Simulation summary

## Li₂FeSiO₄ (Pmn2₁)
r2SCAN meta-GGA results
ρ_calc: 3.28 g/cm3
signed distance to the hull of all other phases (positive above): 34 meV/atom
cohesive energy E_c: 5.34 eV/atom

## CuNi3O6 (P-1)
r2SCAN meta-GGA results
ρ_calc: 5.46 g/cm3
cohesive energy E_c: 4.44 eV/atom
density of states at the Fermi energy: 0.07 per eV per atom

## bixbyite-type Pm₂O₃
r²SCAN+rVV10 results
ρ_calc: 6.74 g/cm3
signed distance to the hull of all other phases (positive above): 7 meV/atom
observed: density 6.85 g/cm³ (C-form (cubic))

## Hf2AlC MAX phase (P63/mmc)
r2SCAN meta-GGA results
ρ_calc: 9.94 g/cm3
signed distance to the hull of all other phases (positive above): 24 meV/atom
cohesive energy E_c: 6.75 eV/atom
density of states at the Fermi energy: 0.27 per eV per atom
observed: density 9.94 g/cm³ (theoretical density from lattice parameters)

## ZnAl₄ (R-3m)
r2SCAN meta-GGA results
ρ_calc: 3.67 g/cm3
signed distance to the hull of all other phases (positive above): 17 meV/atom
cohesive energy E_c: 3.15 eV/atom
density of states at the Fermi energy: 0.34 per eV per atom

## Rh₂Sn (Pnma)
vdW-DF3-opt2 results
ρ_calc: 11.37 g/cm3
signed distance to the hull of all other phases (positive above): -8 meV/atom
density of states at the Fermi energy: 1.05 per eV per atom

## InAl2As3 (Cc)
r²SCAN+rVV10 results
ρ_calc: 4.48 g/cm3
signed distance to the hull of all other phases (positive above): 3 meV/atom
cohesive energy E_c: 3.74 eV/atom

## MgV₄O₁₀ (P-1)
r²SCAN+U results
ρ_calc: 3.54 g/cm3
signed distance to the hull of all other phases (positive above): 20 meV/atom

## TiTa₂Nb₂ (C2/m)
DFT (PBEsol) results
ρ_calc: 11.39 g/cm3
signed distance to the hull of all other phases (positive above): 24 meV/atom
density of states at the Fermi energy: 1.59 per eV per atom

## Cu₃SbSe₃ (P2₁2₁2₁)
r²SCAN+rVV10 results
ρ_calc: 6.22 g/cm3
signed distance to the hull of all other phases (positive above): 36 meV/atom
cohesive energy E_c: 3.50 eV/atom

## NdZrH₄ (I4₁/amd)
r2SCAN meta-GGA results
ρ_calc: 5.93 g/cm3
density of states at the Fermi energy: 0.204 per eV per atom

## MgZr₂ (R-3m)
rev-vdW-DF2 results
ρ_calc: 4.97 g/cm3
signed distance to the hull of all other phases (positive above): 57 meV/atom
density of states at the Fermi energy: 0.62 per eV per atom

## FeGa₂Se₄ (P-42m)
r2SCAN meta-GGA results
ρ_calc: 5.00 g/cm3
signed distance to the hull of all other phases (positive above): 3 meV/atom
cohesive energy E_c: 3.54 eV/atom

## SrAg₂GeS₄ (I222)
r2SCAN meta-GGA results
ρ_calc: 4.63 g/cm3
signed distance to the hull of all other phases (positive above): -23 meV/atom
cohesive energy E_c: 3.79 eV/atom
observed: SrAg2GeS4 (tetragonal, I-42m): density 4.688 g/cm³ (calculated from X-ray cell)

## YSb₃Se₆ (P2₁/m)
r²SCAN+rVV10 results
ρ_calc: 5.40 g/cm3
signed distance to the hull of all other phases (positive above): 28 meV/atom
cohesive energy E_c: 3.63 eV/atom

## Pr₅GeSi₂ (I4/mcm)
DFT (PBEsol) results
ρ_calc: 6.60 g/cm3
signed distance to the hull of all other phases (positive above): -11 meV/atom
density of states at the Fermi energy: 1.09 per eV per atom

## Co₇Pd₆ (R-3m)
r2SCAN meta-GGA results
ρ_calc: 10.40 g/cm3
signed distance to the hull of all other phases (positive above): -2 meV/atom
cohesive energy E_c: 4.46 eV/atom
density of states at the Fermi energy: 0.69 per eV per atom

## Zr4RhSi (P4/mcc)
r2SCAN meta-GGA results
ρ_calc: 6.99 g/cm3
signed distance to the hull of all other phases (positive above): 43 meV/atom
cohesive energy E_c: 6.14 eV/atom
density of states at the Fermi energy: 0.89 per eV per atom

## LuMnGe₂ (Cmmm)
r2SCAN meta-GGA results
ρ_calc: 8.72 g/cm3
signed distance to the hull of all other phases (positive above): -18 meV/atom
cohesive energy E_c: 4.38 eV/atom
density of states at the Fermi energy: 0.34 per eV per atom

## Ti₄TaN₄ (I4/m)
r2SCAN meta-GGA results
ρ_calc: 7.44 g/cm3
signed distance to the hull of all other phases (positive above): 40 meV/atom
cohesive energy E_c: 6.79 eV/atom
density of states at the Fermi energy: 0.40 per eV per atom

## beta-Ga₂Se₃
r2SCAN meta-GGA results
ρ_calc: 4.95 g/cm3
signed distance to the hull of all other phases (positive above): -21 meV/atom
cohesive energy E_c: 3.36 eV/atom
observed: Ga2Se3 (phase not stated): cohesive energy 3.37 eV per atom (heats of formation)

## CoBe (Pm-3m)
r2SCAN meta-GGA results
ρ_calc: 6.62 g/cm3
signed distance to the hull of all other phases (positive above): 4 meV/atom
cohesive energy E_c: 4.44 eV/atom
density of states at the Fermi energy: 0.85 per eV per atom
observed: density 6.307 g/cm³ (X-ray density)

## NaMgSn (Imm2)
r2SCAN meta-GGA results
ρ_calc: 3.47 g/cm3
signed distance to the hull of all other phases (positive above): 84 meV/atom
cohesive energy E_c: 2.20 eV/atom
density of states at the Fermi energy: 0.28 per eV per atom

## Ni₃InGa₂ (P6/mmm)
r2SCAN meta-GGA results
ρ_calc: 8.06 g/cm3
signed distance to the hull of all other phases (positive above): -1 meV/atom
cohesive energy E_c: 4.02 eV/atom
density of states at the Fermi energy: 0.45 per eV per atom

## NaBeSb (P63/mmc)
r2SCAN meta-GGA results
ρ_calc: 3.68 g/cm3
signed distance to the hull of all other phases (positive above): 3 meV/atom
cohesive energy E_c: 2.78 eV/atom
observed: density 3.71 g/cm³ (Ni2In type, directly measured density)

## BeSiBiP (Cc)
r2SCAN meta-GGA results
ρ_calc: 5.41 g/cm3
signed distance to the hull of all other phases (positive above): 205 meV/atom
cohesive energy E_c: 3.55 eV/atom

## L21 Co₂MnSb
r2SCAN meta-GGA results
ρ_calc: 9.18 g/cm3
signed distance to the hull of all other phases (positive above): -9 meV/atom
cohesive energy E_c: 3.97 eV/atom
density of states at the Fermi energy: 0.20 per eV per atom

## NiAuBi₂ (P-3m1)
r2SCAN meta-GGA results
ρ_calc: 12.45 g/cm3
signed distance to the hull of all other phases (positive above): -1 meV/atom
cohesive energy E_c: 3.17 eV/atom
density of states at the Fermi energy: 0.43 per eV per atom

## ScTi (Pbcm)
r2SCAN meta-GGA results
ρ_calc: 3.59 g/cm3
signed distance to the hull of all other phases (positive above): 46 meV/atom
cohesive energy E_c: 4.31 eV/atom
density of states at the Fermi energy: 0.27 per eV per atom

## ScSnO2 (R-3m)
r2SCAN meta-GGA results
ρ_calc: 5.46 g/cm3
signed distance to the hull of all other phases (positive above): 124 meV/atom
cohesive energy E_c: 5.88 eV/atom
density of states at the Fermi energy: 0.10 per eV per atom

## RuIr₂ (P-3m1)
r2SCAN meta-GGA results
ρ_calc: 19.24 g/cm3
signed distance to the hull of all other phases (positive above): 21 meV/atom
cohesive energy E_c: 6.85 eV/atom
density of states at the Fermi energy: 0.89 per eV per atom

## AgCuCdSiTe₄ (I-4)
r2SCAN meta-GGA results
ρ_calc: 5.75 g/cm3
signed distance to the hull of all other phases (positive above): 10 meV/atom
cohesive energy E_c: 2.92 eV/atom